- BeLiBO3 (010) surface (P-1, #2), 7.9 Å thick film: PBEsol ionization potential (IP) 6.11 eV
- Ta5ZrC6 (P-3m1, #164): PET-MAD-S 1.6 (machine-learned potential) bulk modulus K 250 GPa
- Pt4GeSi3 (Pmn2_1, #31), V_Pt⁰ defect (site 3 of 3), 32 atoms/cell: PBEsol mean outward relaxation of the nearest neighbours around the defect -0.105 Å, maximum change in position of a host atom 0.225 Å
- NbTi2N3 (I4/mmm, #139), V_N⁰ defect (next to 4 Nb and 2 Ti), relative to the pure elements, supercell of 30 atoms: PBEsol E_form 2.13 eV
- HfSSe (P2_1/m, #11), 2D sheet, N = 2 layers: r2SCAN+D3(BJ) harmonic mean of the directional hole effective masses 0.227 m0
- CuO (P42/mmc), N substituting for O, 12.5% N: r2SCAN electronic DOS in a window of about ±0.4 eV centered on the Fermi energy 0.503 states/eV per atom
- AlGa2PAs2 (I-4m2, #119): PW91 conduction-band effective mass 0.09 m0
- GaMg2CuS4 (I-42m, #121): PBEsol harmonic mean of the directional hole effective masses 0.783 m0, maximum zone-centre phonon frequency ω_max of the modelled cell 372.9 cm-1